First-principles data

| Compound | Symmetry | Method | Result |
|---|---|---|---|
| Au₆Zn | R-3m, No. 166 | r2SCAN | formation energy -0.04 eV per atom |
| Cu₃InCr₈S₁₆ | R3m, No. 160 | r2SCAN | plasma frequency 0.85 eV; rms Fermi velocity 1.31 ×10⁵ m/s; resistivity times mean free path 95.1 ×10⁻¹⁶ Ω m²; lowest plasma frequency 0.71 eV; highest plasma frequency 0.92 eV; resistivity times mean free path along best axis 83.0 ×10⁻¹⁶ Ω m² |
| Y2Pt3GaGe4 | P-4m2 | r2SCAN | density 10.1 g/cm³ |
| BaPt₄Sn₁₂ | Im-3, No. 204 | r2SCAN | states at the Fermi level 0.44 per eV per atom |
| LaMnPdSi₂ | I-4m2, No. 119 | r2SCAN | volume 18.4 Å³ per atom |
| Th₂GeSe | R-3m, No. 166 | r2SCAN+rVV10 | electrons per atom (filled shells, Th 6d) 2.7; band centre from the Fermi level (filled shells, Th 6d) -2.88 eV; electrons per atom (filled shells, Th 5f) 0.5; band centre from the Fermi level (filled shells, Th 5f) -1.75 eV; electrons per atom (filled shells, Ge 4s) 1.2; band centre from the Fermi level (filled shells, Ge 4s) -8.32 eV |
| VIr₂Al₈ | Immm, No. 71 | r2SCAN | elastic constant (C44) 113 GPa; elastic constant (C55) 122 GPa; elastic constant (C66) 101 GPa |
| Ca₂SeCl₂ | R-3m, No. 166 | r2SCAN+rVV10 | electron mass (in the ab plane) 0.57 m_e; electron mass (along c) 2.4 m_e |
| LaPd₉Cu₃ | C2/m, No. 12 | r2SCAN | states at the Fermi level per eV per atom of its element (La 5d) 0.26; states at the Fermi level per eV per atom of its element (La 4f) 0.016; states at the Fermi level per eV per atom of its element (Pd 4d) 0.76; states at the Fermi level per eV per atom of its element (Cu 3d) 0.23 |
| Ba₂Sr₂Sb₂S | I4/mmm, No. 139 | r2SCAN+rVV10 | electrons per atom (filled shells, S 3p) 5.4; band centre from the valence band top (filled shells, S 3p) -3.41 eV |
| CaBi₂Sb | P4/mmm, No. 123 | r2SCAN+rVV10 | states at the Fermi level 0.41 per eV per atom |
| RbInVCl₆ | P-31c, No. 163 | r2SCAN+U+rVV10 | mean spins with what they induce (V) 3 μB |
| SnSi(PO4)2 | C2/m | HSE06 | calculated band gap 5.56 eV |
| RbNaCdSe₂ | P3m1, No. 156 | r2SCAN+rVV10 | electron effective mass 0.19 electron masses |
| PdIn₅S₈ | F-43m, No. 216 | r2SCAN | calculated band gap 0.00 eV |
| Heusler TmCu₂In | - | r2SCAN | formation energy -0.39 eV per atom |